r²SCAN+rVV10 run on NiCl2(10-14), ligand transfer Cl* + SiI(CH3)3 → I* + SiCl(CH3)3, which hands I to a top Ni atom (originally bonded to 5 Cl), 1.44 nm² cell finished: Bader charge of the reacting Ni atom at the transition state = 1.03 e, Bader charge of the reacting Cl atom at the transition state = -0.62 e, Bader charge of the reacting Si atom at the transition state = 2.73 e, Bader charge of the reacting I atom at the transition state = -0.46 e